Relaxed structures from a DFT study of Zn on Hf's site near the interface of amorphous HfO2 on amorphous InGa3Zn2O8

They can include metastable forms and reference structures, such as a clean host or a free molecule. Learned potentials proposed many of the starting structures, and made any amorphous part.

A periodic cell (Ga60Hf79In20O320Zn41, charge -2), relaxed in HSE06:
520
Lattice="11 11 0 -11 11 0 0 0 25.96" pbc="T T T"
O -4.743 8.396 0.011
O 6.207 8.436 0.041
Ga 0.851 15.848 0.139
Ga 0.849 4.86 0.167
O 0.63 1.349 0.403
O 0.634 12.349 0.394
Ga -9.214 9.363 0.564
Ga 1.786 9.379 0.561
O -6.707 10.991 0.67
O 4.279 10.989 0.673
O 4.505 16.752 0.732
O 4.477 5.763 0.754
O 0.482 8.097 0.836
O -0.748 5.859 0.936
O -7.581 8.457 0.902
O 3.409 8.466 0.929
O -0.727 16.851 0.916
O 0.421 19.139 0.868
Zn -6.239 12.897 0.994
Zn 4.763 12.888 0.986
In -1.246 2.43 1.114
In -1.247 13.451 1.102
O 7.721 9.948 1.302
O -3.294 9.981 1.283
O 1.817 16.519 1.627
O 1.801 5.517 1.659
O -3.818 5.855 1.698
Zn 7.297 11.833 1.699
Zn -3.71 11.866 1.684
O -3.838 16.849 1.719
Zn -3.923 7.975 1.77
Zn 7.053 7.966 1.783
In -1.228 9.823 1.831
In -1.216 20.777 1.826
O -9.946 10.383 1.958
O 1.022 10.376 1.956
Ga -6.503 9.776 2.091
Ga 4.489 9.77 2.096
Ga 1.397 12.294 2.142
O -4.788 13.623 2.145
O 6.215 13.615 2.139
Zn -5.315 15.581 2.09
Zn 5.699 15.575 2.056
Ga -9.596 12.292 2.15
O -7.85 13.03 2.192
O 3.147 13.03 2.184
Ga 0.499 17.767 2.24
Ga 0.489 6.78 2.255
O 0.587 3.022 2.412
O -1.988 7.805 2.351
O 0.586 14.031 2.395
In 3.46 17.761 2.441
O -2.021 18.752 2.376
Ga -2.112 5.612 2.528
In 3.443 6.77 2.463
O 9.348 11.841 2.478
O -1.653 11.867 2.478
O -2.099 14.739 2.548
O -2.096 3.724 2.556
Ga -2.128 16.628 2.56
Zn 2.597 3.848 2.7
Zn 2.606 14.852 2.674
O -5.782 8.079 2.844
O 5.203 8.075 2.877
O 5.774 11.043 2.988
O -5.225 11.053 2.981
O 1.717 18.843 3.119
O 1.693 7.848 3.155
O 4.201 4.909 3.373
O 4.225 15.904 3.35
O -0.419 5.79 3.539
O -7.655 10.158 3.479
O 3.326 10.172 3.471
O -0.407 16.795 3.532
Zn -3.449 13.884 3.62
Zn 7.54 13.876 3.61
Ga -9.49 9.647 3.721
Ga 1.494 9.657 3.737
Zn -6.949 12.006 3.71
Zn 4.04 12.01 3.703
Ga 0.142 4.067 3.899
Ga 0.156 15.073 3.888
O -0.712 9.651 3.989
O -0.711 20.618 3.966
O -9.833 11.743 4.09
O 1.164 11.756 4.085
O -2.819 6.056 4.288
O -2.799 17.022 4.348
In -1.953 7.963 4.495
Ga 6.74 10.634 4.475
Ga -4.246 10.667 4.465
In -0.917 11.799 4.524
In 10.083 11.765 4.504
O 1.896 15.289 4.542
In -1.964 18.944 4.514
O 1.874 4.289 4.569
Ga -5.546 7.882 4.688
Ga 5.437 7.851 4.727
O -3.903 8.897 4.667
O 7.083 8.869 4.692
O 3.477 6.905 4.88
O -2.977 11.985 4.942
O 3.475 17.889 4.86
O -0.754 2.938 5.04
O 8.028 11.933 4.957
O -0.75 13.97 5.039
O -4.421 14.583 5.072
O 6.606 14.569 5.089
Ga 3.468 16.045 5.14
Ga 3.443 5.057 5.162
O -7.332 12.953 5.28
O 3.686 12.951 5.284
Ga -3.776 5.194 5.552
O 1.608 9.307 5.593
Ga -3.767 16.167 5.617
O 1.602 20.284 5.569
O -5.09 6.448 5.702
O 5.906 6.42 5.74
O 5.877 11.218 5.989
O -5.135 11.253 5.958
In -9.102 12.23 6.028
In 1.903 12.228 6.026
Ga 2.757 8.029 6.129
Ga 2.771 19.024 6.096
Zn -5.945 13.907 6.163
Zn 5.081 13.883 6.173
O -6.426 8.7 6.287
O 4.573 8.681 6.348
O -1.257 7.891 6.443
O -1.269 18.887 6.464
O -0.198 0.298 6.561
O -0.182 11.351 6.592
Zn 0 9.344 6.704
Zn 0.023 20.296 6.699
Ga -0.548 3.369 6.808
O 4.04 4.522 6.83
Ga -3.553 12.126 6.778
Ga 7.46 12.069 6.781
Ga -0.544 14.411 6.809
O 4.096 15.529 6.809
Ga -6.26 10.376 7.078
Ga 4.758 10.359 7.131
O -0.429 5.122 7.243
O 1.041 2.595 7.346
O -3.027 5.17 7.26
O 1.085 13.669 7.294
O -3.026 16.131 7.328
O -0.421 16.162 7.263
Zn 5.655 7.215 7.436
Zn -5.311 7.278 7.386
O -7.978 10.981 7.381
O 3.053 11.007 7.393
O -4.701 13.342 7.548
O -1.899 2.3 7.591
Ga -1.847 6.592 7.603
O 6.34 13.302 7.573
O -1.898 13.354 7.573
Ga -1.873 17.584 7.626
O 2.074 7.388 7.699
O -2.658 10.746 7.713
O 2.07 18.455 7.692
O 8.319 10.736 7.808
O -3.58 7.643 8.221
O 7.415 7.625 8.219
Ga 9.93 11.619 8.214
Ga -1.121 11.705 8.235
Zn 0.953 5.855 8.255
Zn 0.953 16.923 8.251
O 0.478 9.751 8.644
O -5.214 10.337 8.558
O 5.798 10.376 8.626
In -3.302 3.592 8.682
Ga 4.261 15.686 8.734
O 0.42 20.801 8.673
Ga 4.211 4.636 8.764
Ga -3.509 9.432 8.825
In -3.322 14.533 8.826
O 4.547 6.644 8.904
O -6.408 6.697 8.857
Ga 7.458 9.377 8.864
Ga -8.785 10.339 8.913
Ga 2.234 10.324 8.903
Zn 1.785 2.637 9.05
Zn 1.883 13.603 8.961
O 3.844 13.886 9.141
O -0.76 6.831 9.183
Zn -5.455 12.449 9.161
Zn 5.479 12.546 9.206
O -7.23 13.844 9.156
O -0.776 17.882 9.205
Ga 2.861 7.37 9.446
Ga 2.898 18.416 9.416
O -5.005 15.616 9.51
O 6.044 15.664 9.522
O 2.458 16.487 9.528
O 2.382 5.425 9.587
O -7.515 9.191 9.589
O 3.482 9.16 9.587
O -3.63 12.688 9.783
Ga -0.231 8.651 9.977
O -1.996 9.252 10.015
O -9.021 11.759 10.006
O 1.981 11.767 9.964
O 9.923 11.953 10.05
Ga -0.254 19.672 10.024
O 8.955 9.271 10.133
O -0.988 12.044 10.066
O 7.188 13.048 10.109
In 6.324 6.582 10.198
In -4.634 6.673 10.152
O -2.121 4.128 10.437
O 6.437 8.783 10.483
O -4.505 8.882 10.5
O -2.058 15.09 10.503
O 1.363 7.784 10.593
O 1.383 18.822 10.586
Ga -1.409 5.823 10.654
Ga -6.103 9.871 10.688
Ga 4.889 9.872 10.683
O 1.338 14.176 10.721
Ga -1.385 16.826 10.672
O 1.129 3.133 10.783
O -6.108 11.688 10.774
O 4.821 11.697 10.784
Ga 8.316 11.908 11.012
O -2.806 6.835 11.131
Ga -2.648 11.953 11.072
Zn 0.544 11.339 11.156
Zn -10.487 11.42 11.172
In -7.609 12.992 11.197
In 3.315 13.014 11.232
O -2.836 17.767 11.155
Ga 1.981 15.911 11.316
Ga 1.858 4.802 11.405
Ga -2.936 8.755 11.649
Zn 7.301 14.466 11.599
O 0.131 16.335 11.563
O 3.546 4.012 11.709
O -0.016 5.288 11.695
Ga 7.961 8.758 11.68
O 3.592 15.033 11.722
O -5.865 6.673 11.83
O 0.077 9.543 11.82
In -0.465 14.113 11.834
O 0.088 20.559 11.845
O 5.117 6.633 11.887
In -0.672 3.098 12.066
O 7.688 10.652 12.195
O -2.772 10.553 12.261
O -6.458 9.383 12.4
O 4.564 9.359 12.399
Zn -3.147 14.94 12.431
Ga 1.097 8.035 12.492
O 8.407 13.061 12.501
Ga 4.798 16.074 12.535
Ga 1.136 18.969 12.491
Ga 4.735 5.032 12.576
O -3.023 12.997 12.565
O 2.076 6.324 12.818
O -0.085 12.28 12.762
O 2.144 17.275 12.798
O 0.053 1.251 12.87
O 2.768 11.895 12.882
O -8.105 11.975 12.933
O 6.255 15.083 13.004
Zn 5.715 8.02 13.205
Zn -5.29 8.056 13.183
O -4.813 15.155 13.192
O -3.396 8.175 13.326
O -1.488 15.296 13.324
O 1.286 3.709 13.375
O -0.44 7.378 13.395
O 7.632 8.167 13.357
Zn -0.917 10.461 13.36
O 1.149 14.566 13.44
O -0.405 18.315 13.36
Zn -0.641 21.354 13.464
Zn 3.441 10.187 13.606
Zn -7.554 10.194 13.653
O -1.294 4.168 13.809
Hf 0.185 16.392 13.806
Hf 0.234 5.512 13.867
O 2.071 8.632 14.039
O 2.104 19.583 14.033
Hf 1.654 1.951 14.122
Hf 7.401 11.783 14.085
Hf -3.612 11.939 14.225
Hf 1.537 12.764 14.182
O 4.161 5.25 14.378
O 4.306 16.25 14.36
Zn -2.104 7.445 14.534
Zn -2.09 18.307 14.55
Hf 3.135 6.962 14.708
O 8.88 10.658 14.723
O 5.731 12.991 14.736
Hf 3.154 17.911 14.714
O -2.191 10.708 14.89
O 0.434 10.777 14.928
O -5.283 13.054 14.898
O -6.086 7.925 14.954
O 4.901 7.934 14.968
O -10.584 10.622 15.081
Hf 5.673 14.975 15.069
Hf -5.467 15.051 15.212
O -4.998 10.603 15.284
O 6.093 10.585 15.255
O 8.491 13.11 15.324
O -2.502 13.204 15.341
O 1.614 16.684 15.314
O 1.62 5.707 15.363
O -7.851 10.635 15.516
O 3.181 10.639 15.481
O 3.076 13.439 15.491
O -7.91 13.518 15.534
O -0.999 16.736 15.504
O -3.725 5.026 15.599
O -0.966 5.926 15.608
O -3.971 16.182 15.741
O 0.511 2.031 15.803
Hf -1.919 4.075 15.794
Zn -2.193 15.144 15.802
O 0.549 13.022 15.916
Hf 1.47 9.493 16.131
Hf 9.94 11.79 16.095
Hf -1.101 11.913 16.138
Hf 4.59 11.929 16.133
O -3.029 18.901 16.148
O -3.067 7.881 16.16
Hf -6.431 11.913 16.181
Hf 1.514 20.393 16.201
Hf 6.167 8.828 16.425
Hf -4.861 8.855 16.411
O 2.662 7.721 16.582
O 2.736 18.709 16.591
O -0.047 8.083 16.689
O -0.07 18.986 16.714
O -0.071 4.058 17.008
Hf 0.527 17.013 16.991
Hf 0.632 6.179 17.064
O 0.022 15.006 17.137
O 5.382 14.959 17.053
Hf 1.823 2.95 17.181
Hf 1.862 13.959 17.199
O -5.75 15.002 17.21
O 10.101 10.342 17.514
O -0.842 10.374 17.489
O -5.522 7.203 17.569
O 5.459 7.222 17.596
O 5.978 12.216 17.608
O -2.575 4.262 17.717
Hf -1.886 8.513 17.727
O -5.07 12.216 17.659
Hf -4.171 5.626 17.799
O 4.89 9.766 17.837
O -2.618 15.26 17.762
Hf -4.179 16.567 17.846
Hf -1.881 19.453 17.76
O -1.483 1.8 17.868
O -6.109 9.749 17.861
O -3.537 9.702 17.895
O 7.46 9.665 17.911
O -8.897 10.074 17.925
O 2.129 10.066 17.88
O -7.55 12.81 17.921
O -1.521 12.769 17.944
O 3.528 12.831 17.895
O 2.129 4.808 18.001
O 2.183 15.871 17.976
Hf -7.341 8.097 18.436
Hf 3.665 8.089 18.402
O 1.01 1.78 18.623
O 1.1 12.729 18.634
O -2.764 6.844 18.671
O -2.79 17.837 18.715
Hf 5.289 13.825 18.802
Hf -1.028 14.619 18.834
Hf -0.957 3.622 18.885
O -0.264 5.73 18.896
Hf -5.764 13.805 18.873
O -0.271 16.784 18.913
O 1.647 7.49 18.982
O 1.675 18.569 19.062
Hf -4.59 10.943 19.225
Hf 6.407 10.933 19.198
Hf 10.066 11.409 19.248
Hf -0.907 11.376 19.276
Hf 2.682 11.458 19.313
Hf -8.349 11.469 19.357
O 6.078 15.762 19.42
O -0.874 8.425 19.531
O -4.87 15.662 19.564
O 3.837 17.446 19.65
O -0.892 19.434 19.577
O 3.822 6.416 19.653
O -4.102 13.05 19.843
O 6.92 13.096 19.809
Hf 1.774 5.605 19.907
Hf 1.76 16.643 19.87
O -6.395 11.936 20.024
O 4.647 11.919 19.99
O -7.708 9.448 20.103
O 3.282 9.388 20.077
O -2.642 10.772 20.109
O 8.348 10.803 20.114
O 0.803 10.74 20.198
O -10.25 10.779 20.211
O 0.708 3.895 20.337
O -2.145 4.514 20.262
O 0.746 14.908 20.29
O -2.112 15.512 20.341
Hf -1.555 6.491 20.425
O 4.199 14.426 20.428
O -1.161 2.073 20.454
Hf 0.96 8.739 20.496
O -1.097 13.039 20.451
O -6.885 14.441 20.463
Hf -1.557 17.494 20.457
Hf 0.926 19.763 20.536
O -4.87 9.744 20.928
O 6.126 9.73 20.898
O 2.398 12.557 21.141
Hf 4.712 5.325 21.195
O -8.665 12.577 21.167
Hf 4.717 16.325 21.152
O 0.389 6.779 21.262
O -2.954 7.675 21.317
Hf -3.481 14.324 21.259
Hf 7.6 14.266 21.286
O 0.377 17.788 21.293
O -2.959 18.684 21.353
Hf 0.535 2.281 21.524
Hf 0.602 13.305 21.455
O 2.635 5.598 21.745
O 2.644 16.598 21.715
Hf -2.914 9.619 21.796
Hf 8.071 9.631 21.799
Hf 4.372 9.046 21.862
Hf -6.632 9.051 21.869
O -0.759 9.458 21.922
O -4.385 4.908 21.973
O -5.725 7.178 22.007
O 5.255 7.185 22.019
Hf -6.825 13.009 22.025
Hf 4.224 12.994 21.987
O -0.77 20.464 21.954
O 2.273 8.434 22.131
O -4.41 15.939 22.062
O 2.281 19.434 22.142
O -1.89 5.708 22.481
O -6.773 10.963 22.546
O 4.267 10.958 22.539
O 6.233 13.147 22.521
O -4.825 13.177 22.527
O -1.902 16.755 22.567
O -2.299 2.8 22.928
Hf -3.789 6.675 22.935
O -2.358 13.806 22.892
O -6.804 14.979 22.922
O 4.22 14.959 22.887
Hf -3.798 17.706 22.983
O 0.47 3.459 23.132
Hf 1.619 6.771 23.064
O 0.482 14.44 23.098
Hf 1.625 17.761 23.053
O 0.42 11.924 23.221
O 0.401 0.935 23.253
O -3.861 8.718 23.463
O 7.077 8.762 23.451
O -2.35 10.743 23.482
O 8.635 10.752 23.491
Hf -0.36 10.154 23.714
Hf -0.367 21.151 23.744
Hf -1.338 4.359 23.845
Hf -1.32 15.3 23.793
O 0.33 8.216 23.967
O -6.746 8.923 24.023
O 4.224 8.921 24.023
O -7.845 12.707 24.041
O 3.171 12.703 24.022
O 0.351 19.219 23.984
O 3.069 6.361 24.418
Hf -3.915 13.247 24.401
Hf 7.103 13.215 24.415
O 3.089 17.349 24.401
O 0.287 5.796 24.5
O -5.228 5.966 24.462
O 5.758 5.988 24.502
O 0.283 16.787 24.478
Hf -7.079 10.858 24.572
Hf 3.932 10.86 24.566
Hf 1.258 2.173 24.676
O -2.563 6.677 24.732
O -4.917 11.332 24.707
O 6.083 11.325 24.733
Hf 1.268 13.147 24.651
Hf 4.121 4.5 24.793
Hf 4.126 15.477 24.757
O -2.635 17.822 24.807
O -2.991 3.978 24.999
O -9.073 10.314 24.983
O 1.926 10.326 24.977
O -2.975 15.009 24.98
Hf -3.52 9.938 25.12
Hf 7.48 9.922 25.131
Hf -0.822 7.373 25.382
Hf -6.389 7.451 25.353
Hf 4.587 7.468 25.374
O -5.59 14.034 25.418
O 5.413 14.018 25.407
O 2.312 14.817 25.442
Hf -0.823 18.356 25.373
O -0.344 3.502 25.535
O 2.31 3.825 25.475
O -1.41 9.427 25.489
O -0.339 14.486 25.502
O -1.409 20.436 25.487
Zn -3.788 5.523 25.789
Zn -3.77 16.533 25.806
O -2.788 12.381 25.894
O 8.219 12.354 25.913
